DFT results

Q: What does r2SCAN on HSE06 geometries give for Mg on Si's site in 3C-SiC in F-43m (3C polytype, charge 0, spin 1, about C3v symmetry, nucleus: C with 3 Si at 1.84 to 1.86 Å and 1 Mg at 2.14 Å, with the most spin, mean of 3 alike) (remark: in a test radical the isotropic part was over 25% off the all-electron value)?
A: The carbon-13 contact hyperfine coupling is 30.0 MHz and the b(¹³C) (where A∥ = a + 2b) is 19.2 MHz.

Task: estimate the PBEsol on HSE06 geometries result for a S–S defect pair (S_C–S_C) in cubic diamond (carbon) (charge +1, spin 1/2, about C2h symmetry, nucleus: C with 4 C at 1.52 to 1.55 Å, 3.91 Å from the atom with the most spin, mean of 4 alike).
Answer: carbon-13 contact hyperfine coupling 6.46 MHz, b(¹³C) (where A∥ = a + 2b) 0.66 MHz and net spin within the atom's Voronoi cell 0.007 electrons